First-principles data

## In-Ga-Zn oxide (amorphous, 1:4:1 metal atomic ratio), Ga atom (bonded to 5 O; 3.36 Å from the defect) at an O vacancy holding one H (charge -1; as H on metal; the missing O was bonded to 1 In, 2 Ga and 1 Zn; nearest metals Ga at 1.7 Å, Zn at 2.1 Å, In at 2.3 Å, Ga at 2.6 Å and Ga at 3.4 Å)
r2SCAN results
remark: not checked against measurements; a learned potential made the glass; metals trap two of the electrons, and in HSE06 such forms are almost never as stable as charge +1; includes a lasting rearrangement of the glass; without the cell's charged background, about 0.2 eV higher per unit of positive charge; with the core hole its sign may differ
initial-state contribution to the Ga 1s binding energy shift from the average over Ga atoms in the defect-free film: -0.44 eV
Ga 1s binding energy shift in the initial-state approximation, relative to the same atom without the defect: -0.15 eV

## In-Ga-O in the amorphous phase (In:Ga at. ratio 1:2), Ga atom (bonded to 5 O; 3.29 Å from the defect) at an O vacancy holding one H (charge -1; as H on metal; the missing O was bonded to 1 In and 2 Ga; nearest metals Ga at 1.7 Å, Ga at 1.9 Å, In at 2.2 Å, In at 3.2 Å and Ga at 3.5 Å)
r2SCAN results
remark: not checked against measurements; a learned potential made the glass; the structure isn't a minimum in HSE06; metals trap two of the electrons, and in HSE06 such forms are almost never as stable as charge +1; without the cell's charged background, about 0.2 eV higher per unit of positive charge; with the core hole its sign may differ
initial-state contribution to the Ga 1s binding energy shift from the average over Ga atoms in the defect-free film: 0.01 eV
Ga 1s binding energy shift in the initial-state approximation, relative to the same atom without the defect: 0.01 eV

## Ga-Zn-O in the amorphous phase (Ga:Zn at. ratio 2:1), Ga atom (bonded to 5 O; 3.75 Å from the defect) at an O vacancy holding two H (charge 0; as two H on metals; the missing O was bonded to 2 Ga and 1 Zn; nearest metals Ga at 1.7 Å, Ga at 1.9 Å, Zn at 2.0 Å, Zn at 3.0 Å and Ga at 3.1 Å)
r2SCAN results
remark: not checked against measurements; a learned potential made the glass; with the core hole its sign may differ
initial-state contribution to the Ga 1s binding energy shift from the average over Ga atoms in the defect-free film: 0.17 eV
Ga 1s binding energy shift in the initial-state approximation, relative to the same atom without the defect: 0.00 eV

## amorphous In-Ga-Zn oxide (In:Ga:Zn = 3:2:1), Ga atom (bonded to 4 O; 3.47 Å from the defect) at an O vacancy (charge 0; the missing O was bonded to 3 In; nearest metals In at 1.7 Å, In at 2.0 Å, In at 2.3 Å, Ga at 3.0 Å and Ga at 3.5 Å)
r2SCAN results
remark: not checked against measurements; a learned potential made the glass; with the core hole its sign may differ
initial-state contribution to the Ga 1s binding energy shift from the average over Ga atoms in the defect-free film: -0.20 eV
Ga 1s binding energy shift in the initial-state approximation, relative to the same atom without the defect: 0.07 eV

## Ga-Zn-O in the amorphous phase (Ga:Zn at. ratio 1:1), Ga atom (bonded to 4 O; 3.69 Å from the defect) at an O vacancy holding one H (charge -1; as H on metal; the missing O was bonded to 2 Ga and 1 Zn; nearest metals Ga at 1.9 Å, Zn at 2.1 Å, Ga at 2.6 Å, Zn at 3.0 Å and Zn at 3.1 Å)
r2SCAN results
remark: not checked against measurements; a learned potential made the glass; metals trap two of the electrons; without the cell's charged background, about 0.2 eV higher per unit of positive charge; with the core hole its sign may differ
initial-state contribution to the Ga 1s binding energy shift from the average over Ga atoms in the defect-free film: 0.36 eV
Ga 1s binding energy shift in the initial-state approximation, relative to the same atom without the defect: -0.33 eV

## In-Ga-Zn oxide (amorphous, 2:3:1 metal atomic ratio), Ga atom (bonded to 4 O; 3.27 Å from the defect) at an O vacancy holding two H (charge 0; as two H on metals; the missing O was bonded to 1 In and 2 Ga; nearest metals In at 1.9 Å, Ga at 2.0 Å, Ga at 2.5 Å, Ga at 3.2 Å and Ga at 3.6 Å)
r2SCAN results
remark: not checked against measurements; a learned potential made the glass; includes a lasting rearrangement of the glass; with the core hole its sign may differ
initial-state contribution to the Ga 1s binding energy shift from the average over Ga atoms in the defect-free film: -0.36 eV
Ga 1s binding energy shift in the initial-state approximation, relative to the same atom without the defect: 0.03 eV

## amorphous Ga-Zn oxide (Ga:Zn = 5:1), Ga atom (bonded to 4 O and 1 H; to 4 O without the defect; 1.81 Å from the defect) at interstitial H (charge -1; as H on metal; nearest metals Ga at 1.7 Å, Ga at 1.8 Å, Ga at 2.8 Å, Ga at 3.0 Å and Ga at 3.6 Å)
r2SCAN results
remark: not checked against measurements; a learned potential made the glass; usually not the lowest form at this charge; includes a lasting rearrangement of the glass; without the cell's charged background, about 0.2 eV higher per unit of positive charge; with the core hole its sign may differ
initial-state contribution to the Ga 1s binding energy shift from the average over Ga atoms in the defect-free film: -0.03 eV
Ga 1s binding energy shift in the initial-state approximation, relative to the same atom without the defect: -0.15 eV

## In-Ga-O in the amorphous phase (In:Ga at. ratio 1:1), Ga atom (bonded to 4 O; 3.81 Å from the defect) at an O vacancy holding one H (charge -1; as H on metal; the missing O was bonded to 1 In and 2 Ga; nearest metals Ga at 1.7 Å, In at 2.0 Å, Ga at 3.0 Å, Ga at 3.5 Å and Ga at 3.5 Å)
r2SCAN results
remark: not checked against measurements; a learned potential made the glass; it may ionize in a larger cell; metals trap two of the electrons, and in HSE06 such forms are almost never as stable as charge +1; includes a lasting rearrangement of the glass; without the cell's charged background, about 0.2 eV higher per unit of positive charge; with the core hole its sign may differ
initial-state contribution to the Ga 1s binding energy shift from the average over Ga atoms in the defect-free film: 0.05 eV
Ga 1s binding energy shift in the initial-state approximation, relative to the same atom without the defect: 0.04 eV

## amorphous Ga2O3, Ga atom (bonded to 6 O; 3.48 Å from the defect) at an O vacancy (charge 0; the missing O was bonded to 3 Ga; nearest metals Ga at 1.5 Å, Ga at 1.6 Å, Ga at 2.1 Å, Ga at 3.2 Å and Ga at 3.4 Å)
r2SCAN results
remark: not checked against measurements; a learned potential made the glass; with the core hole its sign may differ
initial-state contribution to the Ga 1s binding energy shift from the average over Ga atoms in the defect-free film: -0.63 eV
Ga 1s binding energy shift in the initial-state approximation, relative to the same atom without the defect: -0.09 eV

## In-Ga-O in the amorphous phase (In:Ga at. ratio 2:1), Ga atom (neighbours O at 1.84, 1.89, 1.99, 2.02, 2.11 and 2.24 Å; nearest metal Ga at 2.90 Å; 2.59 Å from the defect) at interstitial H (charge +1; as a hydroxyl; nearest metals Ga at 2.6 Å, In at 2.7 Å, In at 2.8 Å, In at 2.8 Å and Ga at 3.1 Å)
r2SCAN results
remark: not checked against measurements; a learned potential made the glass; without the cell's charged background, about 0.2 eV higher per unit of positive charge; with the core hole its sign may differ
initial-state contribution to the Ga 1s binding energy shift from the average over Ga atoms in the defect-free film: 0.11 eV
Ga 1s binding energy shift in the initial-state approximation, relative to the same atom without the defect: 0.41 eV